Crystal	Space group	System	Functional	Calculated band gap [eV]
MnGaSn	I4mm	+0.5% (001) biaxial strain	HISS	0.0
NdRh2Pt3	Cmmm	-	HSE	0.0
Hf3Nb3Pd2	Immm	-	r²SCAN	0.0
MgZr3	Pm-3m	-	HISS+SOC	0.0